Calculated properties

When the (11-20) surface of HfTiN<sub>2</sub> (hafnium titanium nitride) in P-6m2, hexagonal (6.1 Å film) is calculated with DFT (PBEsol), the average nearest-neighbor distance is 2.031 Å, the vertical distance between the film's topmost and bottommost nuclei is 4.586 Å and the shortest interatomic contact is 1.950 Å. When O<sub>i</sub> (q = 0) in merenskyite (palladium ditelluride) (27-atom cell, Pd-rich) is calculated with DFT (PBE) (remark: doubtful: it includes the strain energy of another functional's geometry), the formation energy is 0.8 eV. We ran GFN1-xTB (tight binding) on V<sub>S</sub> (q = 0) (site 2 of 3) in Nb<sub>2</sub>S<sub>3</sub>Se in P3m1, trigonal (24-atom cell) and found that its electronic DOS in a window of about ±0.4 eV centered on the Fermi energy is 0.950 states/eV per atom. When an atomically thin sheet of o-silicon diphosphide in Pbam, orthorhombic (1 layer) is calculated with r2SCAN+D3(BJ), the electron affinity χ is 4.1 eV. We ran DFT-LDA on the (010) surface of α-ZrSi in Pnma (7.6 Å film) and found that its vacuum work function is 3.8 eV. When an atomically thin sheet of CdI2-type iron(II) bromide in P-3m1, trigonal (1 layer) is calculated with DFT (PBE), the magnetic moment per atom is 1.3 μB per atom. We ran DFT (r2SCAN) on V<sub>Te</sub> (q = 0) (next to 4 Hg) in CdHgSTe in P-4m2, tetragonal (32-atom cell, from the pure elements) and found that its formation energy is 1.2 eV. We ran DFT (PBE) on cubic boron arsenide(110) in F-43m, cubic (6.8 Å film) and found that its E<sub>surf</sub> is 1.4 J/m^2.